Pd7Al3 (C2/m, #12) was studied in DFT-r2SCAN, where its bulk modulus equals 175 GPa.

Within r²SCAN+rVV10, Sc3GaO (Pm-3m, #221) is found to have a bulk modulus of 115 GPa.

In3AsTe3 (Cm, #8) was studied in r²SCAN+rVV10, where its bulk modulus equals 33 GPa.

PrPdSb (P63/mmc, #194) was studied in DFT-r2SCAN, where its bulk modulus equals 88 GPa.

Within DFT-r2SCAN, Pr2Tb3Si4 (Pnma) is found to have a bulk modulus of 76 GPa.

Ni3Cu7 (R-3m, #166) was studied in r²SCAN+rVV10, where its bulk modulus equals 187 GPa.

ThFe4Co (P-6m2, #187) was studied in DFT-r2SCAN, where its bulk modulus equals 137 GPa.

Within DFT-r2SCAN, La8MnIr24Ga15 (Cmm2, #35) is found to have a bulk modulus of 182 GPa.

Ti2Ni3Zn (P63/mmc) was studied in DFT-r2SCAN, where its bulk modulus equals 174 GPa.

AgNbO3 (silver niobium oxide) (C2/m, #12) was studied in DFT-r2SCAN, where its bulk modulus equals 66 GPa.

Within r²SCAN+rVV10, YRh2 (P63/mmc, #194) is found to have a bulk modulus of 171 GPa.

ZnSnAsP (Cc, #9) was studied in r²SCAN+rVV10, where its bulk modulus equals 70 GPa.

Within r²SCAN+rVV10, Zn3Al2Te6 (R3, #146) is found to have a bulk modulus of 39 GPa.

Ba7Cu16AlO16 (I-42m, #121) was studied in DFT-PBEsol, where its bulk modulus equals 77 GPa.

Y2OS2 (P21/c, #14) was studied in DFT-r2SCAN, where its bulk modulus equals 96 GPa.

Within r²SCAN+rVV10, BaMo6Te3S3 (P-6, #174) is found to have a bulk modulus of 47 GPa.